formula & symmetry & case & theory & hole mass (harmonic mean over directions) [m_e] & energy relative to the unstrained cell [meV/atom] & mean in-plane stress, positive in tension [GPa] \\
\hline
rhombohedral ScCl3 (scandium chloride) & R-3, no. 148 & (0001) biaxial strain, ε_∥ = +4.5%, ε_⊥ = 0 & r2SCAN+rVV10 & 1.398 & 19.23 & 2.480 \\